Simulation summary

formula & space group & system & method & result \\
\hline
VGa15Bi8P8 & C2 & (10-1) surface & r2SCAN+rVV10 & surface energy γ 0.8 J/m^2 \\
BFe$_{7}$O$_{32}$P$_{8}$ & #1 & - & r2SCAN+U & formation energy -2.2 eV atom⁻¹ \\
GeNbTh & #139 & - & r²SCAN & ρ$_{calc}$ 9.68 g/cc; formation energy ΔE$_{cp}$ relative to the most competing phases 10 meV atom⁻¹; crystal binding energy relative to isolated atoms 6.00 eV atom⁻¹; electronic density of states at the Fermi level N(E$_{F}$) 0.75 per eV per atom \\
BeHgSe$_{2}$ & #115 & - & r2SCAN+rVV10 & cell volume per atom 22 Å³ per atom \\